## CdNiF4 (Cmmm)
GGA-PBEsol results
lowest optical phonon at the zone centre (negative if imaginary): 31.05 cm⁻¹

## W4C3 (R-3m)
GGA-PBEsol results
lowest optical phonon at the zone centre (negative if imaginary): 58.55 cm⁻¹

## PdCu4Zn5 (P4/mmm)
MACE-MPA-0 (machine-learned potential) results
lowest optical phonon at the zone centre (negative if imaginary): 62.25 cm⁻¹

## ordered CaMg1.5Zn0.5 (P6_3/mmc)
MACE-MPA-0 (machine-learned potential) results
lowest optical phonon at the zone centre (negative if imaginary): 66.43 cm⁻¹

## SrPdMnGe2 (I-4m2)
PET-OMat-S (machine-learned potential) results
lowest optical phonon at the zone centre (negative if imaginary): 106.0 cm⁻¹

## TaCuZn2 (P4/mmm)
GGA-PBEsol results
lowest optical phonon at the zone centre (negative if imaginary): 111.9 cm⁻¹

## AuCu2Zn (Pmmm)
GGA-PBEsol results
lowest optical phonon at the zone centre (negative if imaginary): 93.14 cm⁻¹

## Sn4GeTe5 (I4)
PET-OMAD-S (machine-learned potential) results
lowest optical phonon at the zone centre (negative if imaginary): 29.01 cm⁻¹

## FeCo4Ni3 (R3m)
MEAM (force field) results
lowest optical phonon at the zone centre (negative if imaginary): 56.77 cm⁻¹

## CsZnBr3 (C2/m)
GGA-PBEsol results
lowest optical phonon at the zone centre (negative if imaginary): 20.71 cm⁻¹

## TiFe2Al5 (I4/mmm)
MACE-MPA-0 (machine-learned potential) results
remark: doubtful: it relaxed to a cell whose proportions differ from the given one's by over 8%
lowest optical phonon at the zone centre (negative if imaginary): 166.8 cm⁻¹

## NaAsS2 (C2/c)
GGA-PBEsol results
lowest optical phonon at the zone centre (negative if imaginary): 63.64 cm⁻¹